According to HSE06, rhombohedral Ba3Mg3AsP2H3 (R3) has a lowest q = 0 optical phonon frequency ν_opt (minus sign if imaginary) of 69.23 cm-1.
According to r2SCAN, monoclinic Ir2SbAsSe2 (P2_1) has a lowest q = 0 optical phonon frequency ν_opt (minus sign if imaginary) of 108.7 cm-1, a one-third of the trace of the high-frequency dielectric tensor of 15.78 and an orientationally averaged refractive index in the long-wavelength limit of 3.972.
At the r2SCAN level, cubic KAuTe (F-43m) shows a lowest q = 0 optical phonon frequency ν_opt (minus sign if imaginary) of -32.32 cm-1.
According to PBEsol, MgAgZn (P-6m2) has a lowest q = 0 optical phonon frequency ν_opt (minus sign if imaginary) of 50.52 cm-1.
According to WC, cubic ordered Hf0.5Ti0.5Zn (Fm-3m) has a lowest q = 0 optical phonon frequency ν_opt (minus sign if imaginary) of 171.9 cm-1.
At the rev-vdW-DF2 level, tetragonal AlAs (P4/nmm) shows a lowest q = 0 optical phonon frequency ν_opt (minus sign if imaginary) of 104.1 cm-1.
According to PBEsol, tetragonal HfAu2In (P4/mmm) has a lowest q = 0 optical phonon frequency ν_opt (minus sign if imaginary) of 56.69 cm-1.
According to PBEsol, monoclinic CsK2RbAu2P2 (Pm) (-2% biaxial strain in the (001) plane) has a lowest q = 0 optical phonon frequency ν_opt (minus sign if imaginary) of 45.30 cm-1.